First-principles data

DFT-LDA run on AlRh2W in P4/mmm, No. 123, (100)-plane biaxial strain: +1% finished: density of states within about 0.2 eV of the Fermi level = 0.320 states/eV per atom, mean Fermi velocity = 5.881 10⁵ m/s, energy relative to the unstrained cell = 4.475 meV/atom, mean in-plane stress, positive in tension = 5.345 GPa
DFT (PBEsol) run on Ni2BaO3 in Cmmm, No. 65 finished: density = 5.895 g/cm³, mean distance to the nearest neighbour = 1.994 Å, lattice constant a = 3.733 Å, lattice constant b = 11.51 Å, lattice constant c = 3.969 Å, mean distance from the Ni site to its 4 nearest neighbours = 1.863 Å
optPBE-vdW run on Sb8S9 in R-3m, No. 166 finished: formation energy = -0.31 eV per atom
DFT (PBEsol) run on GaInCu2S4 in I-42m, No. 121, external pressure of 4.5 GPa finished: calculated band gap = 0.44 eV
LAK run on NiNbTa in P4/nmm, No. 129 finished: density of states within about 0.2 eV of the Fermi level = 0.876 states/eV per atom
r2SCAN meta-GGA run on Rb2Na3Br5 in C2/m, +0.5% uniaxial strain along [001] finished: electron effective mass = 0.37 electron masses
DFT (PBEsol) run on RuB in P-6m2, No. 187, [11-20] axis strained uniaxially by +0.8% finished: volume = 10.0 Å³ per atom
HSE06 hybrid DFT run on ordered MnAl2.5Ga0.5 in Pbam, No. 55 (remark: not the ground state) finished: calculated band gap = 0.00 eV
DFT (PBEsol) run on Ga3Au4Sb3 in P3m1, No. 156 finished: formation energy = -0.12 eV per atom
DFT (PBEsol) run on Al4GaInSc6N12 in Cm, No. 8 finished: formation energy = -1.38 eV per atom
r2SCAN meta-GGA run on ordered Mg0.6Hg0.4Se in I-4m2, No. 119, (001)-plane biaxial strain: -0.75% finished: calculated smallest direct gap = 0.956 eV
HSE03 run on Al5Co4Mo in P4/mmm, No. 123, (001)-plane biaxial strain: -1.2% finished: calculated band gap = 0.00 eV